| formula | symmetry | functional | result |
|---|---|---|---|
| Ba2RhBiN | P4/mmm | r2SCAN+rVV10 | N NQCC (absolute value) 3.20 MHz; highest N NQR frequency 2.40 MHz |
| FrK2CoO2 | No. 139 | r²SCAN | O NQCC (absolute value) 0.349 MHz; highest O NQR frequency 0.105 MHz |
| TiTaPdPt | P4mm | r²SCAN | Ta NQCC (absolute value) 402 MHz; highest Ta NQR frequency 86.2 MHz; electric field gradient V_zz at Pd -9.19 ×10²¹ V/m²; (V_xx − V_yy)/V_zz at the Pd site 0.00; Pd NQCC (absolute value) 147 MHz; highest Pd NQR frequency 44.0 MHz |
| SrTiPt2Al | No. 119 | r²SCAN | Ti NQCC (absolute value) 11.2 MHz; highest Ti NQR frequency 2.40 MHz; electric field gradient V_zz at Al 0.73 ×10²¹ V/m²; (V_xx − V_yy)/V_zz at the Al site 0.00; Al NQCC (absolute value) 2.59 MHz; highest Al NQR frequency 0.778 MHz |